First-principles data

CaHgSn [P63/mmc] by PBEsol -> density ρ 7.724 g/cc, average nearest-neighbor distance 2.992 Å, a 4.845 Å, unit-cell parameter c 7.600 Å, average distance from the Hg site to its 3 nearest neighbors 2.797 Å
SiH3Cl [Cmc2_1, no. 36] by HSE06+D3 -> density ρ 1.305 g/cc, average nearest-neighbor distance 1.594 Å, a 7.151 Å, unit-cell edge length b 5.620 Å, unit-cell parameter c 8.431 Å, average distance from the Si site to its 3 nearest neighbors 1.474 Å